{"formula": "Si(001) surface with a 2×1 surface unit cell and H termination", "case": "reaction Si3H8(g) + H* → SiH3* + Si2H6(g) (exchange with a surface group; the molecule's Si atom gives one of its own H atoms to the leaving group, and takes the surface's) at a surface Ge atom next to Si, cell cross-section 2.36 nm² parallel to the surface", "xc": "transition-state theory on ωB97M-V//r²SCAN+rVV10", "remark": "not checked against measurements", "log10 of the surface reaction rate constant in s⁻¹, starting from the adsorbed state, at 800 °C": 4.2, "log10 of the surface reaction rate constant in s⁻¹, starting from the adsorbed state, at 1000 °C": 5.5}
{"formula": "amorphous SiO2 with 4.1 OH per nm²", "case": "etch step (*O)2SiF2 + HF(g) + H2O(g) → (*O)SiF3 + *OH + H2O(g) (HF breaking the Si-O back bond, with H2O as the proton's relay), at a site where one Si atom starts bonded to F at 1.58, F at 1.58, O at 1.59, O at 1.61 Å, 1.45 nm² cell", "xc": "transition-state theory on rev-vdW-DF2//r²SCAN+rVV10", "remark": "r2SCAN+rVV10 missed its lab check on barriers; one patch of a glass that a learned potential made; one site of one small amorphous model; the products lie above the transition state; the reference surface relaxed to a lower form; the surface is metastable, as it has a lower form", "log10 of the surface reaction rate constant in s⁻¹ at 25 °C, from the adsorbed state": -0.8, "log10 of the surface reaction rate constant in s⁻¹ at 250 °C, from the adsorbed state": 4.3, "log10 of the surface reaction rate constant in s⁻¹ at 600 °C, from the adsorbed state": 7.0}
{"formula": "biaxially strained (−1.5%) clean Si(001)-(2×1)", "case": "reaction GeH4(g) → GeH3* + H* (dissociative adsorption) at the two atoms of one dimer (bare Si and bare Si), cell cross-section 2.29 nm² parallel to the surface", "xc": "transition-state theory on r²SCAN+rVV10", "remark": "this method missed its lab check on barriers", "log10 of the surface reaction rate constant in s⁻¹, starting from the adsorbed state, at 800 °C": 10.5, "log10 of the surface reaction rate constant in s⁻¹, starting from the adsorbed state, at 1000 °C": 10.7}
{"formula": "otherwise clean Ge(001)-2×1", "case": "reaction BH* → B* + H* (decomposition of an adsorbed fragment; the group's H moves to a surface Ge atom that is two bonds from its site) bridging the two atoms of one dimer (Ge and Ge), 2.56 nm² cell", "xc": "transition-state theory on RPBE//r²SCAN+rVV10", "remark": "r2SCAN+rVV10 missed its lab check on barriers", "base-10 logarithm of the barrier-crossing rate constant in s⁻¹ at 300 °C": -0.8, "base-10 logarithm of the barrier-crossing rate constant in s⁻¹ at 400 °C": 1.3, "base-10 logarithm of the barrier-crossing rate constant in s⁻¹ at 500 °C": 2.9}